Compound  Space group  Case  Theory  Remark  Result
RuNiSi2  Pmn21  (100) surface, 7.5 Å film  HSE  -  vacuum work function 4.68 eV
SnSi9  Cm  neutral Sn-on-Si antisite (site 6 of 9), 30-atom cell, Si-rich  r²SCAN  -  E_f -0.33 eV
CdInAlO4  Cm  under -1.6% of biaxial strain in the (11-20) plane (on the ordered crystal's own axes)  GGA-PBEsol  -  cell length a 5.659 Å; unit-cell edge length b 3.386 Å; lattice parameter c 9.054 Å
orthorhombic ordered Zr₀.₇₅Hf₀.₂₅O₂  No. 25  Nb_Zr center (site 1 of 2), 1 in 6  GGA-PBEsol  doubtful  largest single-site spin moment (m_max) 0.716 Bohr magnetons